Simulation summary

We ran r2SCAN+rVV10 on PuIBrF (#160) and found that its mean Bader basin volume (Pu) is 19.4 Å³, its mean Bader basin volume (I) is 43.4 Å³, its mean Bader basin volume (Br) is 36.0 Å³ and its mean Bader basin volume (F) is 11.4 Å³. When LuRhSn (#189) is calculated with r2SCAN, the states at the Fermi level per eV per atom of its element (Lu 5d) is 0.48, the states at the Fermi level per eV per atom of its element (Lu 4f) is 0.004, the states at the Fermi level per eV per atom of its element (Rh 4d) is 0.48, the states at the Fermi level per eV per atom of its element (Sn 5s) is 0.015 and the states at the Fermi level per eV per atom of its element (Sn 5p) is 0.51. We ran r2SCAN on Cu3CoS4 (P-43m) and found that its largest spin moment within a sphere is 2.24 μB. When Y3Pd2In2 (#65) is calculated with r2SCAN, the field gradient Vzz (Pd) is -13.9 ×10²¹ V/m², the field gradient's asymmetry (Pd) is 0.76, the quadrupole coupling size (Pd) is 223 MHz, the highest NQR line (Pd) is 61.2 MHz, the field gradient Vzz (In) is -7.14 ×10²¹ V/m² and the field gradient's asymmetry (In) is 0.40.